Hf4RuRh3 in Amm2, orthorhombic
functional: DFT-PBEsol
ΔH_f: -0.8 eV atom⁻¹

Nb2Cr3Co in R-3m, rhombohedral
functional: DFT (LDA)
remark: doubtful: it includes the strain energy of another functional's geometry
ΔH_f: -0.1 eV atom⁻¹

Ti2Al3Pt3 in R-3m, rhombohedral, 1/1 SL
functional: DFT-PBEsol
cell volume per atom: 15 A^3/atom

Ti3Sn in Pm-3m, cubic
functional: DFT-PBEsol
calculated E_g: 0.0 eV

Cs2Cd2PBi in P4mm, tetragonal
functional: OFR2
density of states within about 0.4 eV of the Fermi energy: 0.111 states/eV per atom

BaCaO4 in Cmme, orthorhombic, 2/2 SL
functional: DFT-HSE06
cell volume per atom: 15 A^3/atom

PtCo3 in Pm-3m
functional: MACE-MPA-0 (machine-learned potential)
ΔH_f: -0.1 eV atom⁻¹

CaFeRuNi3 in P6/mmm, 1 + 1 superlattice
functional: DFT-PBEsol
net magnetic moment μ: 0.7 μB/atom